Computed values

SrPd4Ag (F-43m, cubic), Zr incorporated on the Sr sublattice, on 1 of 4 sublattice sites | LDA (remark: doubtful: it includes the strain energy of another functional's geometry) | ΔE_sub: -0.6 eV